{"formula": "delta-AuSn", "sg": "P6_3/mmc", "xc": "r²SCAN", "DOS within ~0.2 eV of E_F [states/eV per atom]": 0.303, "mean Fermi velocity ⟨v_F⟩ [10⁵ m/s]": 11.81}
{"formula": "ScSi4V(110)", "sg": "F222", "case": "8.3 Å thick film", "xc": "GGA-PBEsol", "DOS within ~0.2 eV of E_F [states/eV per atom]": 0.659}
{"formula": "Al2CoIr(110)", "sg": "Fm-3m", "case": "16.5 Å thick film", "xc": "RPBE", "DOS within ~0.2 eV of E_F [states/eV per atom]": 0.369}
{"formula": "ZrCoH3", "sg": "Cmcm", "xc": "GGA-PBE", "DOS within ~0.2 eV of E_F [states/eV per atom]": 0.368, "spin polarization P close to the Fermi level [%]": 1.39, "maximum atom-resolved spin moment [μB]": 0.660}